formula	symmetry	system	method	remark	result
Ti2Ta2C3	C2/m	-	PBEsol+DMFT	-	largest local d moment surviving at long times in the paramagnet 0.054 Bohr magnetons; max. d-shell μ_inst 1.535 Bohr magnetons; mass enhancement factor 1.067
Pb2FeNbO6	Fm-3m	-	PBEsol+DMFT	not the ground state	largest local d moment surviving at long times in the paramagnet 4.677 Bohr magnetons; max. d-shell μ_inst 4.707 Bohr magnetons
KScTi2O6	Imm2	using the KScHf2O6 cell parameters	PBEsol+DMFT	-	largest local d moment surviving at long times in the paramagnet 0.000 Bohr magnetons; max. d-shell μ_inst 1.174 Bohr magnetons
TiV4W	F-43m	-	PBEsol+DMFT	-	largest local d moment surviving at long times in the paramagnet 0.208 Bohr magnetons; max. d-shell μ_inst 1.871 Bohr magnetons; mass enhancement factor 1.182
Ta2AlCo5	C222	-1.2% uniaxial strain parallel to [100]	PBEsol+DMFT	-	largest local d moment surviving at long times in the paramagnet 0.505 Bohr magnetons; max. d-shell μ_inst 1.512 Bohr magnetons; mass enhancement factor 1.582
BaSr2NiO4	C2/c	-	PBEsol+DMFT	-	largest local d moment surviving at long times in the paramagnet 1.876 Bohr magnetons; max. d-shell μ_inst 1.920 Bohr magnetons
TiPtSi	F-43m	under 3 GPa pressure	PBEsol+DMFT	-	largest local d moment surviving at long times in the paramagnet 0.000 Bohr magnetons; max. d-shell μ_inst 1.574 Bohr magnetons
Fe3Si	Fm-3m	-1.2% uniaxial strain parallel to [110]	PBEsol+DMFT	-	largest local d moment surviving at long times in the paramagnet 2.349 Bohr magnetons; max. d-shell μ_inst 2.614 Bohr magnetons
L12 Ni3Al	-	-	PBEsol+DMFT	-	largest local d moment surviving at long times in the paramagnet 0.148 Bohr magnetons; max. d-shell μ_inst 0.999 Bohr magnetons; mass enhancement factor 1.654
FePd2Cu	P4/mmm	+1.5% uniaxial strain along [001]	PBEsol+DMFT	-	largest local d moment surviving at long times in the paramagnet 2.871 Bohr magnetons; max. d-shell μ_inst 2.998 Bohr magnetons
A15 Fe	Pm-3n	+2.4% biaxial strain in (001), no Poisson relaxation	PBEsol+DMFT	-	largest local d moment surviving at long times in the paramagnet 2.058 Bohr magnetons; max. d-shell μ_inst 2.516 Bohr magnetons
CaTi2Ir3	P4/mmm	-	PBEsol+DMFT	-	largest local d moment surviving at long times in the paramagnet 0.059 Bohr magnetons; max. d-shell μ_inst 1.543 Bohr magnetons; mass enhancement factor 1.054